Simulation summary

| Formula | Space group | Method | Remark | Energy of mixing ΔE_mix (reference states: ScPd4ZnGa2 and ScPd4ZnIn2, both in space group Immm) [meV per atom] |
|---|---|---|---|---|
| ScPd4ZnInGa | Immm | optB88-vdW | doubtful: it includes the strain energy of another functional's geometry | 4.906 |